Calculated properties

Within PBE, a (110)-oriented surface of CsCl-type RuSi in #221 (slab thickness = 8.3 Å) is found to have a surface energy of 1.65 J/m2.

Within PBEsol, a (111)-oriented surface of L12 HfAl3 (slab thickness = 16.4 Å) is found to have a surface energy of 1.17 J/m2.

A (110)-oriented surface of W4Mo3 in #139 (slab thickness = 11.1 Å) was studied in PBEsol, where its surface energy equals 3.43 J/m2.

A (010)-oriented surface of Ge2Sb2Te5 in #8 (slab thickness = 9.0 Å) was studied in revPBE (remark: doubtful: it includes the strain energy of another functional's geometry), where its surface energy equals 0.16 J/m2.

Within PBEsol, a (11-20)-oriented surface of Al2NP in #160 (slab thickness = 5.2 Å) is found to have a surface energy of 0.88 J/m2.

Within PBE, a (100)-oriented surface of TiSiO4 in #65 (slab thickness = 6.3 Å) is found to have a surface energy of 0.34 J/m2.

The (100) surface of Au3In in Pmmn (9.4 Å film) was studied in PBE (remark: doubtful: it includes the strain energy of another functional's geometry), where its surface energy equals 0.69 J/m2.

Within PET-OMAD-S (machine-learned potential), the (100) surface of Pd2GeSi in Pmn21 (7.0 Å film) is found to have a surface energy of 1.38 J/m2.

Within PBEsol, a (100)-oriented surface of NaAlGe in #129 (slab thickness = 8.3 Å) is found to have a surface energy of 0.64 J/m2.

A (110)-oriented surface of Mg4Ag5Cd in #123 (slab thickness = 4.8 Å) was studied in PET-OMAD-S (machine-learned potential), where its surface energy equals 0.86 J/m2.

Within rev-vdW-DF2, a (010)-oriented surface of TiVSi4 in #13 (slab thickness = 16.9 Å) (remark: doubtful: it includes the strain energy of another functional's geometry) is found to have a surface energy of 2.16 J/m2.

The (001) surface of Hf2ZrC3 in Immm (19.5 Å film) was studied in LDA, where its surface energy equals 4.10 J/m2.

Within SevenNet-l3i5 (machine-learned potential), a (100)-oriented surface of alpha-MgH2 in #136 (slab thickness = 11.2 Å) is found to have a surface energy of 0.51 J/m2.

A (010)-oriented surface of Sn2Sb2SeTe4 in #8 (slab thickness = 6.1 Å) was studied in r²SCAN (remark: doubtful: it includes the strain energy of another functional's geometry), where its surface energy equals 0.12 J/m2.

A (111)-oriented surface of vacancy-ordered double perovskite Cs2TeCl6 in #225 (slab thickness = 18.7 Å) was studied in PBE, where its surface energy equals 0.05 J/m2.

Within MACE-MPA-0 (machine-learned potential), the (001) surface of LiFeO2 in I41/amd (6.1 Å film) is found to have a surface energy of 0.81 J/m2.

Within PBEsol, a (100)-oriented surface of R-Nb2O5 in #12 (slab thickness = 6.5 Å) (remark: doubtful: it includes the strain energy of another functional's geometry) is found to have a surface energy of 0.81 J/m2.

A (11-20)-oriented surface of CaHCl in #194 (slab thickness = 7.7 Å) was studied in PBE+D3(BJ) (remark: doubtful: it includes the strain energy of another functional's geometry), where its surface energy equals 0.69 J/m2.

A (010)-oriented surface of HfZrNiP in #11 (slab thickness = 3.6 Å) was studied in PET-OMat-S (machine-learned potential), where its surface energy equals 2.03 J/m2.

A (010)-oriented surface of Ga2AsP in #8 (slab thickness = 5.9 Å) was studied in r²SCAN (remark: doubtful: it includes the strain energy of another functional's geometry), where its surface energy equals 0.77 J/m2.

Within PBE+D3, the (11-20) surface of CdZnSeTe in R3m (8.6 Å film) is found to have a surface energy of 0.44 J/m2.

Within PW91, a (10-10)-oriented surface of RuNi in #166 (slab thickness = 6.1 Å) (remark: doubtful: it includes the strain energy of another functional's geometry) is found to have a surface energy of 2.64 J/m2.

Within PET-OMat-S (machine-learned potential), the (001) surface of ZrSi2 in Cmcm (11.0 Å film) is found to have a surface energy of 1.52 J/m2.

A (100)-oriented surface of alpha-TiO (slab thickness = 16.7 Å) was studied in WC (remark: doubtful: it includes the strain energy of another functional's geometry), where its surface energy equals 2.41 J/m2.

A (001)-oriented surface of Ta2NbC3 in #71 (slab thickness = 4.7 Å) was studied in PBEsol, where its surface energy equals 3.83 J/m2.

A (11-20)-oriented surface of Al2CS in #166 (slab thickness = 9.6 Å) was studied in rev-vdW-DF2, where its surface energy equals 1.69 J/m2.

Within PBEsol, a (110)-oriented surface of Zn2GeO4 in #122 (slab thickness = 5.0 Å) is found to have a surface energy of 0.79 J/m2.

A (111)-oriented surface of Co3Fe in #221 (slab thickness = 6.0 Å) was studied in PET-OMat-S (machine-learned potential), where its surface energy equals 2.17 J/m2.

The (110) surface of VMn in Pm-3m (8.1 Å film) was studied in PBE (remark: doubtful), where its surface energy equals 3.15 J/m2.

Within PW91, a (010)-oriented surface of orthorhombic ZnAs (slab thickness = 3.7 Å) (remark: doubtful: it includes the strain energy of another functional's geometry) is found to have a surface energy of 0.38 J/m2.

Within r2SCAN+rVV10, a (010)-oriented surface of Ba2PdO3 in #71 (slab thickness = 6.2 Å) (remark: doubtful: it includes the strain energy of another functional's geometry) is found to have a surface energy of 1.25 J/m2.

Within r²SCAN, a (100)-oriented surface of ReCoB in #62 (slab thickness = 8.3 Å) (remark: doubtful: it includes the strain energy of another functional's geometry) is found to have a surface energy of 3.61 J/m2.